Computed values

Crystal	Symmetry	System	Theory	Result
FeTa₃N₆	Pna2₁	-	r2SCAN	net spin moment 0.00 μ_B/atom
CsFeMoO₅	Cmc2₁	-	r2SCAN	formation energy -2.03 eV per atom
MgZrCu₄	F4̄3m	(110) facet	r2SCAN	γ_surf 1.72 J/m²
Ni₉Ge	P4/m	-	r2SCAN	G 89 GPa; modulus of elasticity 235 GPa